Computed values

Q: What does DFT-PBEsol give for InAgSe2 in #141?
A: The energy of formation is -0.32 eV/atom.
When InAgSe2 (I-42d) is measured, the formation enthalpy is -241.8 kJ/mol.

Q: What does DFT-PBEsol give for Mg2GeSiN4 in #4?
A: The energy of formation is -1.02 eV/atom.

Task: estimate the DFT (LDA) result for Ge5Sn in #189.
Answer: energy of formation 0.04 eV/atom

Q: What does PBE+U give for FeAgGe2O6 in #21?
A: The energy of formation is -1.65 eV/atom.